With r2SCAN, we obtain for Cs3YF6 (#2) a heat of formation of -3.56 eV/atom.

Calculations on Rb3Mn5O12 (#2) with r2SCAN yield a heat of formation of -1.95 eV/atom.